Simulation summary

The (11-20) surface plane of CCrMoN (P-3m1, No. 164) (t<sub>film</sub> = 4.1 Å) was studied in r²SCAN, where its average distance from each atom to its closest neighbor equals 1.947 Å, its extent of the slab's atomic coordinates along the surface normal equals 2.707 Å and its shortest interatomic distance d<sub>min</sub> equals 1.850 Å.
The (010) surface of Zr2S3 (C2/m) (16.1 Å film) was studied in r²SCAN, where its average distance from each atom to its closest neighbor equals 2.516 Å, its extent of the slab's atomic coordinates along the surface normal equals 14.64 Å and its shortest interatomic distance d<sub>min</sub> equals 2.452 Å.